Calculated properties

| compound | space group | system | theory | mean distance from C to 2 Al neighbours (for the defect's C) [Å] | net spin moment [μB] |
|---|---|---|---|---|---|
| alpha-Al2O3 | R-3c | C on O's site next to Hf on Al's site, charge -1, C1 symmetry | r2SCAN meta-GGA | 1.862 | 0 |